First-principles data

Crystal & Space group & System & Theory & Remark & Result \\
\hline
Ru on Mo's site beside an adatom of H in free-standing monolayer 2H-MoS2 & - & - & rev-vdW-DF2 & such values missed their lab check & ε(+1/0) − E$_v$ 0.85 eV; E$_c$ − ε(+1/0) 0.87 eV; vacuum-referenced (+1/0) charge transition level -5.31 eV; ε(0/-1) − E$_v$ 1.61 eV; E$_c$ − ε(0/-1) 0.12 eV; vacuum-referenced (0/-1) charge transition level -4.55 eV \\
amorphous indium gallium oxide with an atomic In:Ga ratio of 1:1 & - & O atom (bonded to 2 In and 1 Ga; 2.77 Å from the defect) at an O vacancy (charge 0; the missing O was bonded to 2 In and 2 Ga; nearest metals Ga at 1.3 Å, In at 1.9 Å, In at 2.2 Å, Ga at 2.6 Å and Ga at 3.6 Å) & HSE06 on r2SCAN geometries & such values missed their lab check; a learned potential made the glass & C_Q (e²qQ/h) of ¹⁷O 4.49 MHz \\
hydroxylated α-cristobalite SiO$_2$(101) (single silanols, 4.9 OH/nm²) & - & reaction Al-O-H* + SiMe3(NMe2) → Al-O-SiMe3* + HNMe2 (next cycle's ligand exchange; following O-H* + AlMe3 → O-AlMe2* + CH4 and then O-AlMe2* + H2O → O-AlMe(OH)* + CH4 and then O-AlMe(OH)* + H2O → O-Al(OH)2* + CH4; the grafted Al is bonded to one O and one OH of the surface), slab area 1.63 nm² per cell & r2SCAN+rVV10 & the saddle covers only a later part of the step; the starting surface has a lower form & outward dipole change Δμ per cell (TS − initial surface) -0.49 e Å \\
isolated slab with 8 metal-atom layers built from bulk P42/nmc HfO$_2$ in the (112) orientation & - & orientation given for a 3.6 × 3.6 × 5.2 Å bulk cell, each surface carrying 1 adsorbed NH$_3$ per 36 Å² & r2SCAN+rVV10 & not checked against measurements; it may have no barrier to the lower form; sensitive to the arrangement of H; only metastable & magnitude of the vacuum-level step across the film 0.08 eV \\
GaN & P63mc & recoiling N atom, wurtzite structure, bonded to 4 Ga, 192-atom cell at 0 K, kicked along [-0.79 -0.21 1 -0.34], 40° from pointing at a bonded neighbour, on a line that passes 1.2 Å from the Ga atom 1.5 Å ahead, one trajectory after a recoil of 42.8 eV & HSE06 on r2SCAN geometries & not checked against measurements & stored defect energy after relaxation 7.91 eV \\
amorphous In-Ga-Zn oxide (In:Ga:Zn = 2:1:2) & - & O atom (bonded to 2 In and 1 Zn; 3.35 Å from the defect) at interstitial H (charge -1; as H on metal; nearest metals Zn at 1.7 Å, Zn at 1.8 Å, In at 3.0 Å, Ga at 3.0 Å and In at 3.2 Å) & HSE06 on r2SCAN geometries & such values missed their lab check; a learned potential made the glass; usually not the lowest form at this charge & C_Q (e²qQ/h) of ¹⁷O 5.26 MHz \\
RuAl & Pm-3m & randomly placed V atoms on Al sites, 2.8 per 100 lattice sites, or 6% of the Al sites & DFT-PBEsol & - & minimum interatomic distance r$_{min}$ for V-V pairs 3.05 Å; smallest separation between any vanadium atom and its nearest aluminum neighbour 2.92 Å; smallest separation between any vanadium atom and its nearest ruthenium neighbour 2.51 Å; minimum interatomic distance r$_{min}$ for Al-Al pairs 2.95 Å; smallest separation between any aluminum atom and its nearest ruthenium neighbour 2.56 Å; minimum interatomic distance r$_{min}$ for Ru-Ru pairs 2.92 Å \\
Ta occupying a Cu site at the coincidence-site-lattice Σ5 (310)[001] symmetric tilt boundary in θ-CuAl$_2$ & - & solute on the Cu site 1.6 Å away from the interface plane, boundary area of 0.91 nm² per solute atom & DFT-r2SCAN & not checked against measurements; a lower, rearranged form isn't counted & energy of the segregated solute minus that of the solute on a substitutional site in bulk CuAl$_2$ -0.64 eV \\
pristine AlN(10$\bar{1}$0) & - & Cl atom (bonded to Si, and to Al of the surface; one of 2 alike) of intact adsorbed Si2Cl6, surface coverage 1.08 nm⁻² & r2SCAN on r2SCAN+rVV10 geometries & at best metastable, as a reacted form is lower & ground-state q$_{Bader}$(Cl) -0.78 e; Bader charge of Cl with the core hole (hole charge included) -0.08 e; Bader electrons gained by the adsorbate upon core-hole creation (overestimates the charge transfer) 0.15; spread of the Cl 2p3/2 initial-state shifts across like atoms (highest minus lowest) 0.17 eV \\
clean Si(111) 2×2 surface with Si adatoms & - & reaction PH2C(CH3)3(g) → PHC(CH3)3* + H* (dissociative adsorption; PHC(CH3)3 goes to the Si rest atom and H to the Si adatom) at an adatom and the nearest rest atom (bare Si and bare Si), periodic surface cell, 1.54 nm² & r2SCAN+rVV10 & - & d(P–Si) at the TS (bond formed) 2.31 Å; d(H–Si) at the TS (bond formed) 1.91 Å; TS bond length of the P–H bond that is cleaved 1.62 Å; lower bound on the imaginary mode frequency at the first-order saddle point 330 cm⁻¹ \\
Si vacancy with added 3 H near the interface of SiO2 on the polar faces of 4H-SiC & - & at a depth of 0.7 Å in 4H-SiC, measured from interface 1 between its Si face (0001) and SiO$_2$ & HISS & one site in one model; the passivant doesn't stay bonded at the defect; the defect moves or rebonds away from this site; includes a wider rearrangement of the stack; its rebonding leaves an atom further out short of a bond; its depth differs with its charge; the same calculation in HSE06 missed its lab check & +4/+1 trap level above the valence band edge of 4H-SiC 0.13 eV \\
Al$_2$O$_3$(0001) (α phase, clean surface) & - & surface Al atom (bonded to 3 O and H; 0.4 Å above the adsorbate-free surface's top heavy atom) beside intact adsorbed SiH3Cl, surface coverage 0.73 nm⁻² & HSE06 ΔSCF on r2SCAN+rVV10 geometries & its lab check passed, but had no case like this; partly dissociated, with a bond stretched by over 18%; at best metastable, as a reacted form is lower; a bond of the surface opens & Al 2p3/2 core-level shift with respect to the substrate line 0.44 eV \\
the reaction SiH2I2* → SiH2I* + I* on Si-terminated tetragonal MoSi2(112) precovered with 4.0 PF3 per nm² & - & 1.24 nm² cell & harmonic transition-state theory on r2SCAN+rVV10//rev-vdW-DF2 & the same calculation in rev-vdW-DF2 missed its lab check on clean surfaces' barriers; the layer has a lower arrangement that the search missed; the surface itself rearranges; counts from the reactant's rearranged layer; the top may be too high, as its layer is in a higher form than the reactant's; the search may have missed a lower arrangement of the layer; any barrier to entering the layer is left out; only an estimate, as no saddle converged & log10 of the probability of reaction per impinging gas molecule at 300 °C, provided the layer does not block it -2.2 \\
reaction H2O* + O* → 2 OH* on Al/Rh-terminated RhAl(110) precovered with 8.9 O per nm² & - & cell cross-section 1.01 nm^2 & rev-vdW-DF2 & this method missed its lab check on clean surfaces' barriers; the surface itself rearranges; the layer rearranges into a higher form than its reference, and a lower one may exist; may include a further rebuilding of the surface & E$_{TS}$ − E$_{IS}$, with the reactants adsorbed separately as the initial state 0.32 eV; transition-state energy relative to the separately adsorbed products 0.87 eV; ΔE$_a$,app (covered − clean), with gas-phase reference states -0.34 eV \\
zinc blende Si$_{0.5}$Ge$_{0.5}$ & - & W on the Si site, atomically ordered alloy, global-minimum geometry for each charge state q & DFT-r2SCAN & the same atoms are lower as another defect; the spin is unsure; one charge would lose its carrier to a band; not checked against measurements & ε(0/-1) − E$_v$ 0.82 eV; pressure derivative of the (0/-1) level position above the valence-band maximum -6 meV/GPa; rate of change with pressure of E$_C$ − E$_T$ for the (0/-1) level -11 meV/GPa \\
Pca2₁ HfO$_2$ with 6.25% Gd on cation sites and 3.12% F on anion sites & - & σ = 0, Hf$_{30}$Gd$_2$O$_{62}$F$_2$ SQS (one configuration), homogeneous P reversal through P4_2/nmc & r2SCAN+rVV10 & the tetragonal structure is distorted & anion switching displacement relative to the cations (mean) 0.560 Å; effective charge of an anion over its travel -1.88 e \\
outward diffusion of Cl at the Rh(110) surface & - & 1.6 Cl atoms/nm², from its most stable site 2.15 to 4.3 Å deep to that on the surface & r2SCAN+rVV10 + harmonic transition-state theory on rescaled rev-vdW-DF2 geometries and vibrations & not checked against measurements; metastable, as a structure with a displaced host atom lies over 1 eV lower; a lower route may have been missed & lg(k/s⁻¹) at 200 °C 10.3; lg(k/s⁻¹) at 300 °C 10.8; lg(k/s⁻¹) at 400 °C 11.1 \\
monoclinic O$_2$Zr & P2$_1$/c, monoclinic & Pd on the Zr site, M$_{tot}$ = 0 μ_B at q = 0, M$_{tot}$ = 1 μ_B at q = -1 & DD-r2SCAN & such values missed their lab check & vertical luminescence energy for conduction-band electron capture, initial defect charge 0 2.20 eV; vertical optical transition energy for electron ionization at q = -1 4.69 eV \\
dissociation of adsorbed (CH3)2NNH2 into adsorbed CH3N(CH2)NH2 and H on CH2CHCH2-precovered Mo(110) (2.7 CH2CHCH2 per nm²) & - & 1.12 nm² cell & harmonic transition-state theory on optB88-vdW//rev-vdW-DF2 & the same calculation in rev-vdW-DF2 missed its lab check on clean surfaces' barriers; any barrier to entering the layer is left out; may be too fast, as any rise to the separated fragments isn't counted & log10 of the probability of reaction per impinging gas molecule at 300 °C, provided the layer does not block it -0.2 \\
a Ga vacancy near the interface of SiO2 on the polar faces of Al0.25Ga0.75N & - & 5.8 Å into the Al0.25Ga0.75N from interface 1, the metal face, (0001), of Al0.25Ga0.75N against SiO2, at a site bonded to 4 N & DFT-HSE06 & one site in one model; the defect moves or rebonds away from this site & total spin magnetic moment (q = +2) 1 μ_B; R$_{min}$(N-N) across the vacancy (charge +2) 1.43 Å; peak single-atom spin from Hirshfeld population analysis, on N, in the +2 charge state 0.60 μ_B \\
the gas-phase ligand exchange MoBr4 + SiH2I2 → MoBr3I + SiH2BrI & - & - & ωB97X-D3(BJ) & - & d(Mo–I) of the new bond in the first product 2.54 Å; Mo-I Mayer BO (bond formed, product 1) 1.28; Hirshfeld charge q(Mo) in the first product 0.45 e; Si-Br bond length in the second product (bond formed by the reaction) 2.20 Å; BO_Mayer(Si–Br) of the new bond in product 2 1.17; Hirshfeld charge of the silicon atom in the second product 0.27 e \\
OH on H-covered Co(0001) (θ_H = 1 ML, fcc hollows) & - & undissociated, 1.19 molecules/nm² & rev-vdW-DF2 & at best metastable, as a reacted form is lower in r2SCAN+rVV10; a bond of the surface opens & shortest O_ads–Co_surf bond distance 1.99 Å \\
amorphous multicomponent oxide with In, Ga and Zn cations in a mole ratio of 1:3:2 & - & In atom (neighbours O at 2.08, 2.09, 2.10, 2.17, 2.38 and 2.39 Å; nearest metal Zn at 2.94 Å; 2.59 Å from the defect) at interstitial H (charge +1; as a hydroxyl; nearest metals Zn at 2.3 Å, In at 2.6 Å, Ga at 2.8 Å, Zn at 2.9 Å and Ga at 2.9 Å) & LAK ΔSCF on r2SCAN geometries & not checked against measurements; a learned potential made the glass; includes a lasting rearrangement of the glass; without the cell's charged background, about 0.2 eV higher per unit of positive charge & E$_B$(In 3d) − ⟨E$_B$(In 3d, defect-free film)⟩ -0.06 eV \\
Ni(EtCp)2 adsorbed on Al-terminated NiAl(100) & - & - & rev-vdW-DF2 & this method missed its lab check on binding energies & G$_{ads}$ (harmonic), 10 Pa, 200 °C -0.78 eV; G$_{ads}$ (harmonic), 10 Pa, 300 °C -0.45 eV; G$_{ads}$ (harmonic), 10 Pa, 400 °C -0.13 eV \\